First-principles data

| formula | space group | case | theory | result | experiment |
|---|---|---|---|---|---|
| NbHg2 | I4/mmm | - | optB86b-vdW | net magnetization 0.00 μB/atom | - |
| Fe2GaB2 | I41/amd | (114) face | r2SCAN | surface energy 1.98 J/m2 | - |
| RbScO2 | P63/mmc | - | r2SCAN+rVV10 | formation energy -3.01 eV/atom | - |
| Ti5AlSb3 | Pnma | - | r2SCAN | shear modulus 53 GPa; E-modulus 136 GPa | - |
| HfOsIrAl | F-43m | - | r2SCAN | net magnetization 0.00 μB/atom | - |
| Ag3SiO4 | R3c | - | r2SCAN | K0 101 GPa | - |
| breithauptite (nickel antimonide) | - | - | PBEsol | formation energy -0.31 eV/atom | formation enthalpy -66.2 kJ/mol (NiAs type, 298 K) |
| Sr3Ge2O7 | I4/mmm | (001) face | r2SCAN | ionisation energy 3.79 eV | - |